{"formula": "GaZn2AgO4", "sg": "P2/m", "xc": "PBE+D3", "calculated minimum direct band gap [eV]": 0.763}
{"formula": "CaCl2-type CaBr2", "sg": "Pnnm", "case": "-2.4% biaxial strain in the (100) plane", "xc": "B3LYP", "calculated minimum direct band gap [eV]": 6.175}
{"formula": "cesium hexachlorobismuthate(III)", "sg": "Fm-3m", "xc": "HSE06@PBE", "calculated minimum direct band gap [eV]": 4.876}
{"formula": "AgSbSe2", "sg": "P3m1", "xc": "GW (G0W0 from PBE)", "calculated minimum direct band gap [eV]": 0.702}